First-principles data

Hg on Si's site in beta-Si3N4 (space group P63/m) (in its lowest form at each charge) was studied in HSE06 (remark: not checked against measurements), where its (0/−) CTL above the VBM equals 0.88 eV, its rate of change with pressure of ET − EV for the (0/-1) level equals -3 meV/GPa and its linear pressure coefficient of E_CBM − ε(0/-1) equals 17 meV/GPa.
Nb on Ga's site in beta-Ga2O3 (space group C2/m) (on the 4i site with 6 O neighbours at a mean 2.00 Å) was studied in G₀W₀@r²SCAN + r²SCAN relaxation energies (remark: a lower state may be missing; less sure for a partly filled d or f shell; the host's gap may be too narrow; not converged with the cell's size; not checked against measurements), where its (2+/+) CTL above the VBM equals 3.32 eV.
Within HSE06 on r²SCAN geometries, an Co atom dissolved interstitially in amorphous Si₃N₄ (lowest-energy site per supercell, averaged over supercells) (remark: not checked against measurements; a learned potential made the glass; the guest binds to a flaw of the glass in some cells; charge or spin leaves the guest in some cells; an electronic state is unsure; inside a band) is found to have a (3+/2+) CTL above the VBM of -0.44 eV.
Within HSE06, a vacancy of O next to a vacancy of O in InGaZnO4 (space group P2/m) (with its cations ordered, in its lowest form at each charge) (remark: its two charges lie on unlike sites or axes; not checked against measurements) is found to have a (2+/0) CTL above the VBM of 2.95 eV, a rate of change with pressure of ET − EV for the (+2/0) level of -56 meV/GPa and a linear pressure coefficient of E_CBM − ε(+2/0) of 79 meV/GPa.
Within DD-r²SCAN, a Ta-for-Si substitution (TaSi) in 4H-silicon carbide (space group P6₃mc) (most favourable atomic arrangement for each defect charge) (remark: not checked against measurements) is found to have a (0/−) CTL above the VBM of 3.26 eV, a rate of change with pressure of ET − EV for the (0/-1) level of 6 meV/GPa and a linear pressure coefficient of E_CBM − ε(0/-1) of -3 meV/GPa.
An interstitial Ni atom (Niᵢ) in GaN (gallium nitride) (net spin moment: 1 μB for charge +1, 0 μB for charge 0) was studied in DD-r²SCAN, where its (+/0) CTL above the VBM equals 2.65 eV and its (+/0) CTL below the CBM equals 1.04 eV.
Within r²SCAN with HSE06 band edges, an Er-for-Si substitution (ErSi) in GeSi₃ (space group P-4m2) (ordered alloy, Wyckoff 2g, site coordination 2 Si + 2 Ge, d_avg = 2.38 Å) (remark: a charge may not be stable; this method missed its lab check; 4f levels left out) is found to have a (+/0) CTL above the VBM of 0.29 eV, a (+/0) CTL below the CBM of 0.63 eV, a (0/−) CTL above the VBM of 0.45 eV and a (0/−) CTL below the CBM of 0.48 eV.
A N–Mg defect pair (NO–MgHf) in HfO₂ (hafnium oxide) (space group Pca2₁) (most favourable atomic arrangement for each defect charge) was studied in DD-r²SCAN (remark: not checked against measurements), where its (3+/2+) CTL above the VBM equals 1.44 eV, its rate of change with pressure of ET − EV for the (+3/+2) level equals -23 meV/GPa and its linear pressure coefficient of E_CBM − ε(+3/+2) equals 34 meV/GPa.